DFT results

PBEsol on HSE06 bands + SOC run on pseudocubic Si3P4 (P-43m), +0.75% biaxial strain in the (110) plane finished: μn (300 K, normal to strain plane) = 218.2 cm²/Vs, orientation-averaged mobility of holes at 300 K = 233.4 cm²/Vs, mean mobility of holes parallel to the strained plane at 300 K = 139.7 cm²/Vs, μp normal to the strained plane at 300 K = 421.0 cm²/Vs
PBEsol on HSE06 bands + SOC run on ScInN2 (P4/nmm), -1.5% biaxial strain in the (001) plane finished: μn (300 K, normal to strain plane) = 0.001 cm²/Vs, μp normal to the strained plane at 300 K = 0.176 cm²/Vs